DFT results

crystal & space group & theory & calculated density [g cm⁻³] & crystal binding energy relative to isolated atoms [eV/atom] & electronic DOS g(E$_{F}$) [per eV per atom] \\
\hline
MgZr$_{16}$CdC$_{8}$Te$_{6}$ & No. 174 & DFT (r2SCAN) & 6.97 & 6.18 & 0.289 \\
Ti3CN & P3112 & DFT (r2SCAN) & 4.81 & 6.58 & 0.491 \\